Simulation summary

r²SCAN+rVV10 gives the ligand transfer O* + SOBr2 → O-SOBr* + Br*, which hands Br to a top Mo atom (originally bonded to 6 O) on bare α-MoO3(010) (1.29 nm² cell) (remark: the slab may be too thin) an interatomic Br-Mo distance in the activated complex (bond made by the reaction) of 3.15 Å, an interatomic S-O distance in the activated complex (bond made by the reaction) of 1.76 Å, an interatomic S-Br distance in the activated complex (bond cleaved by the reaction) of 2.75 Å and a lower bound for the TS imaginary mode (magnitude) of 67 1/cm.

PBE0-D3(BJ)/SMD//B3LYP-D4 predicts that Ge-Si bond oxidation in an aqueous medium with H2O2 as the oxidizing agent (SiGe represented by a Ge(SiH3)(OH)F-SiH3 cluster) (1 M etchant, +3 explicit H2O, multi-step oxidation) (remark: this method missed its lab check; rough, as its top isn't a saddle; ωB97M-V's barriers for Ge and SiGe are far above those from measured etch rates) has a free energy of activation ΔG_act (25 °C, max. rise from reactants or any prior minimum) of 67.8 kJ mol⁻¹ and a common logarithm of the transition-state theory (TST) rate per bond per second in 1 molar etchant at 25 °C of 0.9.

r²SCAN on r²SCAN+rVV10 geometries predicts that the reaction Ca-O + NH3 → Ca-NH2 + H-O of one molecule with one Ca-O bond in amorphous CaMgSi2O6 (at one 2.44 Å bond picked as typical, with the attacked Ca bonded to 5 O, and the leaving O to 1 Si, 1 Mg and 2 Ca at angles of 90°, 95° and 123° to the bond) (remark: the same calculation in r2SCAN+rVV10 missed its lab check on reaction energies; a learned potential made the glass; other bonds change too; the search is unsure in glasses with a metal) has an energy of the product minus that of the free molecule plus the empty glass of 1.85 eV.

rev-vdW-DF2 predicts that F-precovered Mo(321) (10.8 F per nm²) with adsorbed NH2 (cell cross-section 1.11 nm^2) has a q_ads (Bader) of -0.36 e, a ΔWF on adsorption of -0.29 eV and a top harmonic vibrational frequency of the adsorbed species of 3432 1/cm.

TASK on r²SCAN+rVV10 geometries gives a wurtzite-phase Al0.67Sc0.33N(0001) layer between two molybdenum (110) contacts held at the same potential (8 cation planes thick, ordered alloy with zigzag chains of the rarer cation, bcc Mo strained to fit the film, abrupt single-domain model, with 1 N removed and 1 O added for each outermost cation at its top interface) (remark: not checked against measurements; such voltages were far off in lab checks, mostly with the wrong sign) an internal bias voltage at zero displacement field (top minus bottom electron barrier height) of -0.26 V.

HSE06 on r²SCAN geometries predicts that an H atom (neighbours Ga at 1.66 Å (which has 4 O), Zn at 1.91 Å (5 O); nearest O at 2.47 and 2.56 Å) at interstitial H (charge -1; as H on metal; nearest metals Ga at 1.7 Å, Zn at 1.9 Å, Ga at 2.5 Å, Ga at 2.6 Å and Ga at 3.2 Å) in amorphous In-Ga-Zn-O (In:Ga:Zn = 1:4:1) (remark: such values missed their lab check, which had only other elements; a learned potential made the glass; usually not the lowest form at this charge) has a ²H quadrupole coupling constant C_Q of 0.058 MHz and a quadrupolar asymmetry parameter η_Q of 0.08.

RPBE gives Co substituting for Ti at the coincidence interface of C54 TiSi2(001) with Ta-terminated WC-type TaN(0001) (one solute atom per 1.38 nm², matched at 7:19 surface cells, rotated by 4.2°, TaN strained by -1.2% and -1.8%, with a the shortest axis and c the longest) (remark: the same calculation in r2SCAN missed its lab check; an idealized interface, with no sites tried inside the TaN; may depend strongly on the coverage; the fracture surfaces are metastable; the conductor would break within itself first) a Rice-Wang change in work of separation per solute atom, solute on the TaN fracture surface (negative if embrittling) of 0.92 eV.

BEEF-vdW on rev-vdW-DF2 geometries predicts that an ordered monolayer of the carboxylic acid C12H22O2 (R-COOH → RCOO* + H*, R = undec-10-enyl, H* on a surface anion) on clean rutile TiO2(110) (2-molecule cell, 3.49 molecules/nm²) (remark: this kind of calculation missed its lab check; sensitive to the slab's thickness; such changes were mostly too negative; protons moved, so the layer isn't quite the equation's product) has a coating-induced vacuum level shift without band bending of -1.35 eV.

r²SCAN-D4/SMD//B3LYP-D4 gives the aqueous cleavage of the Si-Br bond of Si(SiH3)3-Br (a cluster model of silicon after a halogen's etch) by OH⁻ (no further explicit waters, etchant at 1 mol/L, direct path with no adduct) (remark: this method missed its lab check; with so few waters the separated reactants lie too high, so the etchant seems too reactive) a ΔG of the reactant complex vs. separated reactants (25 °C) of 15.4 kJ mol⁻¹ and a ΔG(separated reactants → product complex) at 25 °C of -142.2 kJ mol⁻¹.

r²SCAN+rVV10 gives the etch step (*Si)3SiCl + F(g) → Si-F-Si, with the radical bridging the two atoms whose bond has parted (F• breaking the Si-Si back bond) on Si(111) with one Cl on each top Si atom (1.15 nm^2 surface supercell) (remark: the gas has taken charge in one state, which semilocal DFT tends to put too low) a ΔZPE_ads (before reaction) of 0.01 eV.

HSE06 hybrid DFT predicts that Al on C's site next to Be on C's site in C (Fd-3m) (in its lowest form at each charge) has a charge-state +1 relaxation volume, Fermi level pinned to the valence band edge of 9.3 Å3, an Ω_rel for q = +1 with E_F at the conduction-band minimum of 10.1 Å3, a change in formation energy per unit tensile biaxial strain in the (001) plane for charge state +1 with the Fermi level at the valence band maximum of -479 meV/%, a minimum ∂E_form/∂ε over orientations, uniaxial tension along [110] with lateral relaxation, charge state +1, Fermi level at E_v of -316 meV/% and a maximum strain derivative of the defect formation energy over orientations, uniaxial tension along [110], charge state +1, Fermi level at the VBM of -158 meV/%.

optB88-vdW//rev-vdW-DF2 gives CH3CH2OH* → CH3CHOH* + H* on Ru(0001) precovered with 2.9 tmm nm⁻² (1.02 nm² cell, tmm: trimethylenemethane) (remark: the same calculation in rev-vdW-DF2 missed its lab check on clean surfaces' barriers) an E_a from the adsorbed reactant of 1.55 eV, a reverse E_a relative to isolated adsorbed products of 0.85 eV and an energy of the activated complex relative to the reactant in the gas phase of 1.14 eV.